{"formula": "a-Y2O3", "case": "reaction Y-O + H2 → Y-H + H-O of one molecule with one Y-O bond, at one 2.32 Å bond picked for a low transition state, with the attacked Y bonded to 6 O, and the leaving O to 3 Y at angles of 96° and 131° to the bond", "xc": "r2SCAN on r2SCAN+rVV10 geometries", "remark": "the same calculation in r2SCAN+rVV10 missed its lab check on reaction energies; a learned potential made the glass; other bonds change too; the search is unsure in glasses with a metal", "energy change on reaction, starting from the free gas and the gas-free glass (negative when favoured) [eV]": 0.25}
{"formula": "a-LaAlO3", "case": "reaction La-O + HCl → La-Cl + H-O of one molecule with one La-O bond, at one 2.43 Å bond picked as typical, with the attacked La bonded to 8 O, and the leaving O to 4 La at angles of 103°, 105° and 110° to the bond", "xc": "rev-vdW-DF2 on r2SCAN+rVV10 geometries", "remark": "the same calculation in r2SCAN+rVV10 missed its lab check on reaction energies; a learned potential made the glass; other bonds change too; the search is unsure in glasses with a metal; the molecule falls apart with no barrier; the attacked bond doesn't fully break; includes a lasting rearrangement of the glass", "energy change on reaction, starting from the free gas and the gas-free glass (negative when favoured) [eV]": -0.22}
{"formula": "α-cristobalite SiO2(101) with 4.9 single silanols per nm²", "case": "reaction O-H* + ScCp3 → O-Sc(C5H5)2* + CpH (first ligand exchange), 1.63 nm² cell", "xc": "rev-vdW-DF2//r2SCAN+rVV10", "remark": "not checked against measurements", "E(separated products) − E(separated reactants) [eV]": -1.04, "reaction energy at the best site found, after byproduct desorption and relative to the separated reactants [eV]": -1.25, "reaction energy from isolated reactants to adsorbed products (before desorption) [eV]": -1.55, "desorption energy of the gaseous byproduct [eV]": 0.51}
{"formula": "otherwise adsorbate-free GaSb(110) surface", "case": "reaction CH3* + H* → CH4(g) (recombinative desorption) at two bonded surface atoms (Ga-CH3 and Sb-H), 1.58 nm² cell", "xc": "ωB97M-V//r2SCAN+rVV10", "remark": "not checked against measurements", "reaction energy ΔEr to the isolated products [eV]": -0.26, "ΔEr to the adsorbed product state, prior to desorption [eV]": -0.48, "desorption energy E_des (gaseous product) [eV]": 0.22}
{"formula": "CH2CHCH2(ads) → CH2CCH2(ads) + H(ads) on the Pt(111) surface", "xc": "RPBE//rev-vdW-DF2", "remark": "not checked against measurements", "ΔEr (each adsorbed species calculated separately) [eV]": 0.32}
{"formula": "bond-breaking step SiFN(CH3)2* → N(CH3)2* + SiF* on the Mo/Si-terminated (110) slab of tetragonal MoSi2", "xc": "r2SCAN+rVV10//rev-vdW-DF2", "remark": "not checked against measurements", "ΔEr (each adsorbed species calculated separately) [eV]": 0.56}
{"formula": "mono-Br-terminated Ge(111), one Br per top-layer Ge", "case": "etch step (*Ge)2GeBr2 + F(g) → (*Ge)GeBr2F + *Ge• (F• breaking the Ge-Ge back bond; once the site has reacted with 1 Br2), 1.25 nm² cell", "xc": "r2SCAN+rVV10", "remark": "not checked against measurements; an adsorbed atom starts beneath the surface; includes the strain of a crowded layer; other bonds change too", "reaction energy with the separated reactants as the zero of energy [eV]": -5.15}
{"formula": "C2H4* → 2 CH2* on Ir(100)", "xc": "r2SCAN+rVV10//rev-vdW-DF2", "remark": "not checked against measurements", "ΔEr (each adsorbed species calculated separately) [eV]": -0.10}
{"formula": "reaction Al(iPr-amd)(CH3)2* → Al(iPr-amd)(CH3)* + CH3* on Al/Cu-terminated θ-CuAl2(101)", "case": "iPr-amd: N,N'-diisopropylacetamidinate", "xc": "RPBE//rev-vdW-DF2", "remark": "this method puts whole depositions too far uphill", "ΔEr (each adsorbed species calculated separately) [eV]": -0.67}
{"formula": "reaction H2* → 2 H* on Al-terminated RuAl(100) precovered with 3.7 N(CH3)2 per nm²", "case": "1.07 nm² cell", "xc": "rev-vdW-DF2", "remark": "not checked against measurements; the layer rearranges into a lower form than its reference; the layer has a lower arrangement that the search missed", "ΔEr (each adsorbed species calculated separately) [eV]": -0.39}
{"formula": "bare hexagonal La2O3(0001)", "case": "etch step *OH + *OH → *O + H2O(g) (H2O forming from OH and a neighbouring OH; once the site has reacted with 2 HBr), 1.20 nm² cell", "xc": "r2SCAN+rVV10", "remark": "not checked against measurements; the initial surface may have a lower form; the product is barely a minimum", "energy change to the adsorbed products prior to desorption [eV]": 1.11}
{"formula": "reaction Zn(Me-amd)(C2H5)* → Zn(C2H5)* + Me-amd* on Ni(111)", "case": "Me-amd: N,N'-dimethylacetamidinate", "xc": "r2SCAN+rVV10//rev-vdW-DF2", "remark": "this method puts whole depositions too far uphill", "ΔEr (each adsorbed species calculated separately) [eV]": -0.32}
{"formula": "CNH* → NH* + C* on Al-terminated Ni2Al3(10-11)", "xc": "RPBE//rev-vdW-DF2", "remark": "not checked against measurements", "ΔEr (each adsorbed species calculated separately) [eV]": -1.55}
{"formula": "pristine (10-10) facet of hexagonal wurtzite ZnO", "case": "etch step (*F)(*O)3ZnF → the surface without it + ZnF2(g) (ZnF2 leaving; once the site has reacted with 2 HF), 1.34 nm² cell", "xc": "HSE06-D3(BJ)//r2SCAN+rVV10", "remark": "not checked against measurements; it's only for a move to another site", "energy change to the adsorbed products prior to desorption [eV]": 1.84}
{"formula": "4H-SiC(0001) with a single hydrogen atom chemisorbed on each first-layer Si atom", "case": "etch step (*C)SiH3 + *Si-H → *C-*Si + SiH4(g), where the two that stay were already bonded before the step (SiH4 leaving, with a neighbour's H; once the site has reacted with 2 H2), 0.98 nm² cell", "xc": "RPBE//r2SCAN+rVV10", "remark": "r2SCAN+rVV10 missed its lab check on desorption; may include the relief of strain in an etched pit; on the hexagonally stacked one of this polytype's two terraces", "energy of reaction to form the isolated products [eV]": 0.17}
{"formula": "(111) surface of silicon with every outermost atom terminated by a single hydrogen atom", "case": "etch step (*Si)3SiH + Br(g) → (*Si)3Si• + HBr(g) (Br• taking H), 1.15 nm² cell", "xc": "RPBE//r2SCAN+rVV10", "remark": "not checked against measurements; the product is barely a minimum; without the halogen atom's spin-orbit coupling", "reaction energy from separated reactants to adsorbed products [eV]": -0.60}
{"formula": "reaction RuO(cymene)* → Ru(cymene)* + O* on Ru(10-11)", "case": "cymene: p-cymene", "xc": "RPBE//rev-vdW-DF2", "remark": "this method puts whole depositions too far uphill; an adsorbate's ring lies on the surface, and has nearly left its metal", "ΔEr (each adsorbed species calculated separately) [eV]": -1.11}
{"formula": "(2×1) Si0.5Ge0.5(100) with one hydrogen atom chemisorbed on each atom of the surface dimers", "case": "etch step (*Si)Ge(OH)3 + H2O(g) + H2O(g) → *SiH + Ge(OH)4(g) + H2O(g) (H2O breaking the last Ge-Si back bond, with a second H2O as the proton's relay; once the site has reacted with 2 H2O), at the Ge that starts bonded to O at 1.78, O at 1.79, O at 1.80 and Si at 2.40 Å, whose 2.40 Å bond breaks, 1.22 nm² cell", "xc": "RPBE//r2SCAN+rVV10", "remark": "not checked against measurements; may include the relief of strain in an etched pit; one random arrangement of the alloy", "E(separated products) − E(separated reactants) [eV]": -0.66, "reaction energy from separated reactants to adsorbed products [eV]": -0.43, "ΔE for desorbing both volatile reaction products [eV]": -0.23}
{"formula": "AlN(10-10) terminated by Al–NH2 and N–H groups (one per surface Al and N, respectively)", "case": "reaction N-AlMeCl* + NH2 → N-AlMe(NH2)* + Cl (ligand's substitution by a radical; following N-H* + AlMe2Cl → N-AlMeCl* + CH4; the grafted Al is bonded to one N and one NH2 of the surface), 0.93 nm² cell", "xc": "RPBE//r2SCAN+rVV10", "remark": "not checked against measurements", "E(separated products) − E(separated reactants) [eV]": 0.78, "reaction energy from isolated reactants to adsorbed products (before desorption) [eV]": -0.19, "desorption energy of the gaseous byproduct [eV]": 0.97}
{"formula": "HCl* → Cl* + H* on NiSi(111) (Ni/Si-terminated) with 6.9 Cl/nm² preadsorbed", "case": "1.16 nm² cell", "xc": "RPBE//rev-vdW-DF2", "remark": "not checked against measurements; the layer rearranges into a higher form than its reference, and a lower one may exist", "ΔEr (each adsorbed species calculated separately) [eV]": -0.18}
{"formula": "the reaction Ti(cyclo[CCHCHCHCH])(CH3)2(Cp)* → Ti(CH3)2(Cp)* + cyclo[CCHCHCHCH]* on Si/Ti-terminated Ti5Si3(0001)", "xc": "RPBE//rev-vdW-DF2", "remark": "this method puts whole depositions too far uphill; the program warned about an electronic state; an adsorbate's ring lies on the surface, and has nearly left its metal", "ΔEr (each adsorbed species calculated separately) [eV]": -1.33}
{"formula": "reaction Rh(Cp)* → Rh(cyclo[CCHCHCHCH])* + H* on Al/Rh-terminated RhAl(110) precovered with 2.0 Al(CH3) per nm²", "case": "1.01 nm² cell", "xc": "rev-vdW-DF2", "remark": "this method puts whole depositions too far uphill; an adsorbed state may be short-lived", "ΔEr (each adsorbed species calculated separately) [eV]": 0.53}
{"formula": "otherwise H-covered diamond(111)", "case": "reaction SiH3* → SiH2* + H* (decomposition of an adsorbed fragment; the group's H moves to a surface C atom that is two bonds from its site) at two neighbouring top atoms (C-SiH3 and bare C), 0.88 nm² cell", "xc": "rev-vdW-DF2//r2SCAN+rVV10", "remark": "not checked against measurements", "ΔEr [eV]": -0.47}
{"formula": "(110)-oriented ZnF2 surface", "case": "ligand transfer F* + Hacac → acac* + HF, which hands acac to a top Zn atom (originally bonded to 5 F), 1.65 nm² cell", "xc": "RPBE//r2SCAN+rVV10", "remark": "not checked against measurements; the product has a lower form", "E_rxn, isolated reactants to isolated products [eV]": 0.98, "desorption energy of the product molecule [eV]": 0.23}
{"formula": "bond scission of adsorbed Ni(C2H4)Cl that gives NiCl* and C2H4* on the Al-terminated (100) surface of NiAl", "xc": "rev-vdW-DF2", "remark": "this method puts whole depositions too far uphill", "ΔEr (each adsorbed species calculated separately) [eV]": -0.24}
{"formula": "SiI3CH3* decomposition to CH3* and SiI3* over the Si-terminated (210) facet of HfSi (lattice parameters ordered b < c < a)", "xc": "rev-vdW-DF2", "remark": "not checked against measurements; an adsorbate has partly split", "ΔEr (each adsorbed species calculated separately) [eV]": 0.14}
{"formula": "Ge(001)-(2×1):H surface, apart from the reacting sites", "case": "reaction Cl* + H* → HCl(g) (recombinative desorption) at facing atoms of two dimer rows (Ge-Cl and Sn-H), 2.56 nm² cell", "xc": "rev-vdW-DF2//r2SCAN+rVV10", "remark": "not checked against measurements", "reaction energy ΔEr to the isolated products [eV]": 1.88, "ΔEr to the adsorbed product state, prior to desorption [eV]": 1.68, "desorption energy E_des (gaseous product) [eV]": 0.20}
{"formula": "SiH3CH3* → SiH2CH3* + H* step on Si-terminated Mo3Si(110) at a PF3 precoverage of 3.7 nm⁻²", "case": "1.35 nm² cell", "xc": "r2SCAN+rVV10//rev-vdW-DF2", "remark": "not checked against measurements; the layer rearranges into a higher form than its reference, and a lower one may exist", "ΔEr (each adsorbed species calculated separately) [eV]": -0.08}
{"formula": "Rh(hfac)* → Rh* + hfac* over Rh(100), hfac being hexafluoroacetylacetonate", "case": "hfac: hexafluoroacetylacetonate", "xc": "rev-vdW-DF2", "remark": "this method puts whole depositions too far uphill; a bond is so stretched that an adsorbate may be little more than its pieces", "ΔEr (each adsorbed species calculated separately) [eV]": -0.06}
{"formula": "reaction Al(CH3)(Cp)* → Al(CH3)* + (Cp)* on Al-terminated D023-ZrAl3(110)", "xc": "r2SCAN+rVV10//rev-vdW-DF2", "remark": "this method puts whole depositions too far uphill", "ΔEr (each adsorbed species calculated separately) [eV]": -0.31}
{"formula": "elementary step HfF3* → HfF2* + F* at the Hf/N-terminated (100) surface of HfN", "xc": "optB88-vdW//rev-vdW-DF2", "remark": "this method puts whole depositions too far uphill", "ΔEr (each adsorbed species calculated separately) [eV]": 0.19}
{"formula": "Si3H8* scission to SiH3SiHSiH3* + H* over Ni-terminated δ-phase Ni2Si (100) (lattice axes b < a < c) carrying 5.7 preadsorbed CO per nm²", "case": "1.05 nm² cell", "xc": "r2SCAN+rVV10//rev-vdW-DF2", "remark": "not checked against measurements; the layer rearranges into a higher form than its reference, and a lower one may exist; it may split as it lands; an adsorbate has partly split", "ΔEr (each adsorbed species calculated separately) [eV]": -0.71}